Calculated properties

WC predicts that Ga5IrLa (P4/mmm, #123) has a density of states within about 0.2 eV of the Fermi level of 0.322 states/eV per atom.
r2SCAN predicts that LiPSr (P4/nmm, #129) has a mean electron mass of 0.26 electron masses.
r²SCAN+D3(BJ) gives NbSi2Ta2 (P4/mbm, #127) a density of states within about 0.4 eV of the Fermi level of 0.505 states/eV per atom and an energy of mixing from Nb3Si2 and Ta3Si2 in the P4/mbm structure of 17.31 meV/atom.
PBEsol predicts that Cd3Se4Sn (I-42m, #121) (+2% axial strain along [100] at fixed cross-section) has a computed band gap of 0.88 eV.
PBEsol gives H4KNa3Pt2 (P-4m2, #115) a shear modulus (Hill average) of 8.40 GPa, a Young's modulus (Hill average) of 22.25 GPa, an elastic constant C11 of 41.47 GPa, an elastic constant C12 of 18.85 GPa and an elastic constant C13 of 12.70 GPa.
r2SCAN gives As5Ga6InSb2 (Imm2, #44) (-2% equibiaxial strain in (001)) a longest distance from As to its first shell of neighbours of 2.605 Å and a strain normal to the (001) plane of 1.760 %.
optB86b-vdW gives BaRu2GeAs (I4mm) an energy of formation of -0.56 eV per atom.
HSE06 predicts that Cl4F2GeK2 (I4/mmm, #139) has a computed band gap of 4.56 eV.
PBEsol gives Rh (R-3m) a resistivity from phonons at 300 K (in the basal plane) of 8.456 μΩ cm, a resistivity from phonons at 300 K (along c) of 8.672 μΩ cm, an electron-phonon coupling constant λ of 0.474 and an electrons' mean free path at 300 K of 5.566 nm. When Rh (Fm-3m) is measured, the resistivity is 4.7 μΩ cm (293 K, pure, annealed), the resistivity is 4.5 μΩ cm (273 to 373 K) and the electron–phonon coupling constant is 0.27 (empirical, from tunnelling, Tc and specific heat).
PET-OMAD-S (machine-learned potential) predicts that AlB2GaN4 (R3m, #160) (-1% equibiaxial strain in (0001)) has an energy relative to the unstrained cell of 2.977 meV/atom and a mean in-plane stress, positive in tension of -5.875 GPa.
LDA predicts that CsO8RbS2Sr (R3m, #160) (remark: doubtful: it includes the strain energy of another functional's geometry) has an energy of formation of -2.40 eV per atom.
PBEsol gives Cl6In2LaRb (R3, #146) (-0.8% equibiaxial strain in (10-10)) a volume of 34.9 Å³ per atom.
PET-OMat-S (machine-learned potential) gives GaTiW2 (P4/mmm, #123) a volume of 15.8 Å³ per atom.
EAM (force field) gives Pt3Au2 (R-3m) an elastic constant C44 of 40.33 GPa, a Poisson's ratio (Hill average) of 0.396, a longitudinal speed of sound in a polycrystal of 3.506 km/s, a transverse speed of sound in a polycrystal of 1.453 km/s and an elastic Debye temperature of 191.5 K.
PET-MAD-S 1.6 (machine-learned potential) gives OS2W (P6/mmm, #191) a volume of 22.3 Å³ per atom.
r2SCAN predicts that Be4SSe3 (Amm2, #38) has a lowest optical phonon at the zone centre (negative if imaginary) of 46.79 cm⁻¹, a mean electronic relative permittivity of 5.211 and a long-wavelength refractive index (mean over directions) of 2.283.